Simulation summary

ZrTi4N5 in R-3m, -1% [0001] uniaxial strain by PET-OMat-S (machine-learned potential) => energy relative to the unstrained cell 1.010 meV/atom, uniaxial stress, positive in tension -3.196 GPa
TaReTe4 in P-6m2 by rev-vdW-DF2 => density of states within about 0.2 eV of the Fermi level 0.811 states/eV per atom
LaMnCoGe2 in I-4m2 by GGA-PBE (remark: not the ground state; doubtful) => volume 18.0 Å³/atom
Pt2CoPdGe2Si2 in Pm by MACE-MPA-0 (machine-learned potential) => lowest optical phonon at the zone centre (negative if imaginary) 58.68 cm⁻¹